DFT (r2SCAN) gives ScNiSn (space group No. 189) a colour CIELAB (L*) of 76, a colour CIELAB (a*) of -1, a colour CIELAB (b*) of 1 and a colour CIELAB (C*) of 1.
DFT (r2SCAN) gives Ca4Ag3Sn (space group No. 166) a plasma frequency of 4.14 eV, a rms Fermi velocity of 6.26 ×10⁵ m/s, a resistivity times mean free path of 19.9 ×10⁻¹⁶ Ω m², a lowest plasma frequency of 4.10 eV, a highest plasma frequency of 4.20 eV and a resistivity times mean free path along best axis of 19.6 ×10⁻¹⁶ Ω m².
DFT (r2SCAN) gives tetragonal silver(I,III) oxide a distance to the next valence band of 0.00 eV.
r2SCAN+rVV10 gives Ra2CuCl6 (space group No. 14) a hole mass (along b) of 11 m_e, a hole mass (at 8° from the normal to the ab plane) of 15 m_e and a hole mass (at 8° from a) of 17 m_e.
r2SCAN+rVV10 gives (NO)(BrOF4) (space group No. 62) an energy above hull of 89 meV/atom, a cohesive energy of 2.61 eV/atom and a density of 3.04 g/cm³.
r2SCAN+rVV10 gives Rb5PdAuO2 (space group No. 123) a states at the Fermi level per eV per atom of its element (Pd 4d) of 1.62, a states at the Fermi level per eV per atom of its element (Au 5d) of 0.001 and a states at the Fermi level per eV per atom of its element (O 2p) of 0.87.
r2SCAN+U gives KCr2HfO8 (space group No. 12) an energy above hull of 69 meV/atom, a density of 3.77 g/cm³ and a formation energy with spin-orbit coupling of -2.327 eV/atom.
DFT (r2SCAN) gives plutonium disulfide (space group No. 129) a sizes of spin moments (with spin-orbit coupling, Pu) of 4.47 μB.